{"formula": "rubidium nickel bromide RbNiBr₃", "sg": "P6₃/mmc, #194", "case": "(101̄0)-oriented surface, d_slab = 18.8 Å", "xc": "PBEsol", "remark": "not the ground state", "E_surf [J m⁻²]": 0.10}
{"formula": "CoNiCu₃ intermetallic", "sg": "I4mm, #107", "case": "(110)-oriented surface, d_slab = 5.3 Å", "xc": "PBEsol", "E_surf [J m⁻²]": 2.26}
{"formula": "Pt₅Cu₇ intermetallic", "sg": "C2/m, #12", "case": "(010)-oriented surface, d_slab = 4.0 Å", "xc": "MEAM (force field)", "E_surf [J m⁻²]": 1.53}
{"formula": "Sr₈Ag intermetallic", "sg": "I4/mmm, #139", "case": "(001)-oriented surface, d_slab = 4.4 Å", "xc": "PET-OMat-S (machine-learned potential)", "E_surf [J m⁻²]": 0.31}
{"formula": "Mg₃AgCu₂ intermetallic", "sg": "P4/mmm, #123", "case": "(110)-oriented surface, d_slab = 6.6 Å", "xc": "MACE-MPA-0 (machine-learned potential)", "E_surf [J m⁻²]": 0.87}
{"formula": "Ti₂Ga intermetallic", "sg": "Cmcm, #63", "case": "(001)-oriented surface, d_slab = 11.3 Å", "xc": "r2SCAN", "E_surf [J m⁻²]": 1.97}
{"formula": "La₃Ni intermetallic", "sg": "Pnma, #62", "case": "(100)-oriented surface, d_slab = 10.5 Å", "xc": "OFR2", "remark": "doubtful: it includes the strain energy of another functional's geometry", "E_surf [J m⁻²]": 0.94}
{"formula": "Ti₂MnFe intermetallic", "sg": "Fm3̄m, #225", "case": "(110)-oriented surface, d_slab = 8.3 Å", "xc": "LDA", "remark": "doubtful: it includes the strain energy of another functional's geometry", "E_surf [J m⁻²]": 3.34}
{"formula": "strontium platinum aluminum silicide SrPtAl₂Si", "sg": "I4mm, #107", "case": "(100)-oriented surface, d_slab = 8.4 Å", "xc": "PBEsol", "E_surf [J m⁻²]": 1.21}
{"formula": "La₄Zn₂In intermetallic", "sg": "R3̄m, #166", "case": "(0001)-oriented surface, d_slab = 8.4 Å", "xc": "HSE06", "remark": "doubtful: it includes the strain energy of another functional's geometry", "E_surf [J m⁻²]": 0.71}
{"formula": "Ni₃Sb₂As₂", "sg": "P2₁/c, #14", "case": "(010)-oriented surface, d_slab = 15.9 Å", "xc": "PET-OMat-S (machine-learned potential)", "E_surf [J m⁻²]": 0.72}
{"formula": "YScIr intermetallic", "sg": "Pnma, #62", "case": "(001)-oriented surface, d_slab = 17.1 Å", "xc": "HSE06", "remark": "doubtful: it includes the strain energy of another functional's geometry", "E_surf [J m⁻²]": 1.19}